DFT results

InGaZnO4 (amorphous, quench rate = 3 K/ps), O atom (bonded to 2 In and 1 Ga; 3.52 Å from the defect) at interstitial H (charge +1; as a hydroxyl; nearest metals Zn at 2.6 Å, Ga at 2.6 Å, Zn at 2.7 Å, In at 2.8 Å and In at 3.2 Å) by HSE06 on r²SCAN geometries (remark: such values missed their lab check; a learned potential made the glass; includes a lasting rearrangement of the glass) => ¹⁷O quadrupolar coupling constant C_Q 4.86 MHz